Computed values

At the r2SCAN ΔSCF on r2SCAN+rVV10 geometries level, a B atom (bonded to 3 Cl, and to As of the surface) of intact adsorbed BCl3 on bare GaAs (110) substrate (θ = 0.74 nm⁻²) (remark: its lab check passed, but had no case like this) shows a B 1s BE (vs. E_vac of the adsorbate-free surface, one-point calibration to experiment) of 196.99 eV.
At the r2SCAN ΔSCF on r2SCAN+rVV10 geometries level, a B atom (in B2H6; bonded to 3 H, and to O of the surface) of reacted B2H6 (rearranged) on hydroxyl-terminated wurtzite ZnO(0001) with bridging OH at a surface density of 5.6 nm⁻² (θ = 0.92 nm⁻²) (remark: its lab check passed, but had no case like this; the slab has an unscreened polarization field; the slab's own field lowers the top's lines by roughly 0.2 eV against the substrate's; other products may be lower) shows a B 1s BE (vs. E_vac of the adsorbate-free surface, one-point calibration to experiment) of 193.60 eV.